PET-MAD-S 1.6 (machine-learned potential) gives GaBPAs (space group Pmm2) a Hill shear modulus of 75.38 GPa, a Young's modulus E in the Hill approximation of 182.3 GPa, a VRH Poisson's ratio of 0.209, an empirically estimated Vickers hardness of 11.38 GPa, a polycrystalline longitudinal elastic wave velocity vl of 6.652 km/s and an aggregate shear-wave velocity VS of 4.034 km/s.

r2SCAN predicts that Be₄CdS₃Te₂ (space group Imm2) has an electron band mass of 0.62 mₑ.

HSE06 gives Zn₄Cd₃SSe₆ (space group Cm) (uniaxial [010] strain of +1.5%) a computed lowest direct band-gap energy E_dir of 1.950 eV, a strain energy of 0.986 meV atom⁻¹ and a longitudinal stress in uniaxial tension (+) or compression (−) of 0.928 GPa.

PET-OMAD-S (machine-learned potential) gives ZrGe₂ (space group I4/mmm) a formation energy of -0.46 eV atom⁻¹.

rVV10 gives C₂₈H₂₄N₂O₄S₄ (space group P1̄) (under 3 GPa pressure) (remark: doubtful: the cell isn't fully relaxed) an electron band mass of 1.52 mₑ.

PET-MAD-S 1.6 (machine-learned potential) predicts that PtRu₉ (space group P6̄m2) (under 5 GPa pressure) has a cell volume per atom of 13.5 A^3/atom.

PET-OMat-S (machine-learned potential) gives Ni₃PdPt₃Fe₇ (space group P4mm) (fixed Fe₇Co₃PdNi₃ cell) a Hill shear modulus of 111.3 GPa, a Young's modulus E in the Hill approximation of 296.8 GPa, a c11 of 403.9 GPa, a c12 of 183.8 GPa, a c13 of 287.2 GPa and a c33 of 398.8 GPa.

r2SCAN+rVV10 gives C₂As₂F₁₂N₂Te₄ (space group P2₁/c) (under 2 GPa pressure) (remark: doubtful) an orientationally averaged effective hole mass (harmonic average) of 2.695 mₑ.

HSE12s predicts that InNi₆Sb (space group P4/mmm) has an electronic DOS in a window of about ±0.2 eV centered on the Fermi energy of 0.387 states/eV per atom.

r2SCAN+D3(BJ) predicts that Pt₂TiS₄Te₂ (space group C2/m) has a formation energy of -0.63 eV atom⁻¹.

MACE-MPA-0 (machine-learned potential) predicts that KH₂PO₃Te (space group Cm) has a cell volume per atom of 18.4 A^3/atom.

LDA gives OsBa₂P₂ (space group I4/mmm) a net magnetization of 0.05 μ_B/atom.

r2SCAN gives InRu₅Hf₄ (space group P4/mmm) a B0 of 203 GPa.

PBEsol predicts that C₁₃H₁₁Br₂N₂Sb (space group Cm) (+2% equibiaxial strain in (001), other strain components zero) has a strain energy of 0.461 meV atom⁻¹ and a direction-averaged in-plane stress σip (positive for tension) of 0.245 GPa.

In the lab, NbS2 (2H, P63/mmc) shows a band gap of 0 eV (a metal, no gap). HSE06+D3(BJ) predicts that NbS₂ (space group R3m) has a computed E_gap of 0.00 eV.

r2SCAN gives Ni₃Pt₄RuSi₄ (space group Pm) a formation energy of -0.61 eV atom⁻¹.